First-principles data

formula, case, functional, remark, "EB(As 3d) − EB(As 3d, perfect crystal) [eV]", "As 3d BE shift due to initial-state effects, relative to the perfect lattice [eV]", final-state term of the As 3d CLS (referenced to the defect-free bulk) [eV]
gallium arsenide, "Ga vacancy, charge -3, atom: As with 3 Ga at 2.42 Å, 2.2 Å from the defect", r2SCAN ΔSCF, such values missed their lab check; one k-point can split like atoms by about 0.3 eV, -1.32, -1.28, -0.04